CsKCa2Sb2 (space group P4mm) | DFT-r2SCAN | electron effective mass: 0.64 electron masses
orthorhombic SSe₂Y₂ (space group Immm) | DFT-r2SCAN | electron effective mass: 0.45 electron masses
orthorhombic CaCd₂O₄Sn (space group Pmm2) | DFT-r2SCAN | electron effective mass: 0.52 electron masses
monoclinic copper germanate (space group C2/m) | DFT-r2SCAN (remark: not the ground state) | electron effective mass: 1.92 electron masses
monoclinic F₂H₂Sn (space group P2₁) | rVV10 | electron effective mass: 0.75 electron masses
trigonal Br₆CsGeSc (space group P312) | DFT-PBEsol (remark: doubtful) | electron effective mass: 8.46 electron masses
monoclinic Ga₂InSeTe₂ (space group Cm), 2D form, 1 layer | r2SCAN+D3(BJ) | electron effective mass: 0.42 electron masses
hexagonal CdMgS₃Zn (space group P6₃mc) | DFT-r2SCAN | electron effective mass: 0.20 electron masses
monoclinic Mg₄S₄SeZn (space group Cm) | DFT-r2SCAN | electron effective mass: 0.22 electron masses
YHI2 (space group R3m) | HISS+SOC (remark: doubtful) | electron effective mass: 0.77 electron masses
triclinic Ba₈GeP₈Sn₃ (space group P1) | DFT-r2SCAN | electron effective mass: 0.58 electron masses
tetragonal GaNi₂SbZr₂ (space group I4̄2d) | DFT-PBEsol (remark: doubtful) | electron effective mass: 0.60 electron masses
rhombohedral barium hexafluoroplumbate (space group R3̄) | DFT-r2SCAN | electron effective mass: 0.80 electron masses
triclinic Os₄SSb₄Te₃ (space group P1) | MS-PBEl | electron effective mass: 0.59 electron masses
monoclinic Al₅GaIn₂P₆Sb₂ (space group Cm) | DFT-r2SCAN | electron effective mass: 0.21 electron masses
Sn3SSe5 (space group P31m) | r2SCAN+rVV10 | electron effective mass: 0.34 electron masses
ThPbI2Br4 (space group Cc) | DFT-PBEsol (remark: doubtful) | electron effective mass: 0.89 electron masses
Al3B5N5P3 (space group Cm), sheet, 2 layers | r2SCAN+D3(BJ) | electron effective mass: 0.62 electron masses
Ag2Al2STe3 (space group C2) | rMS-RPBEl | electron effective mass: 0.16 electron masses
Rb4NaAgLi2Te4 (space group I-42m) | DFT-HSE06 | electron effective mass: 0.22 electron masses
orthorhombic bismuth niobate (space group Cmc2₁) | HLE17 (remark: doubtful) | electron effective mass: 1.08 electron masses
CdBr2 (space group P63mc), sheet, 4 layers | rVV10 | electron effective mass: 0.26 electron masses
monoclinic CsF₅Rb₄ (space group C2/m) | DFT-PBEsol | electron effective mass: 0.45 electron masses
K2HgGeSe4 (space group I-42m) | BLYP | electron effective mass: 0.44 electron masses
tetragonal Fe₄Ge₆Hf (space group I4̄2m) | DFT-PBEsol | electron effective mass: 0.95 electron masses
Sn2PbTeO4Br2 (space group Amm2) | MS0 | electron effective mass: 0.56 electron masses
CsKOs2F12 (space group R-3m) | DFT-r2SCAN | electron effective mass: 5.75 electron masses
monoclinic O₃SbSr (space group C2/m) | DFT-PBEsol | electron effective mass: 0.34 electron masses
monoclinic Ba₂Se₅Si (space group Cm) | DFT-r2SCAN | electron effective mass: 0.99 electron masses
monoclinic Cr₃Cs₂RbSe₆ (space group Cm) | DFT-PBEsol (remark: doubtful) | electron effective mass: 0.43 electron masses
monoclinic MoS₄Te₄W₃ (space group Cm) | optB88-vdW (remark: doubtful) | electron effective mass: 1.70 electron masses
rhombohedral Cs₃H₃K₂NaP₃ (space group R3) | mTASK | electron effective mass: 0.62 electron masses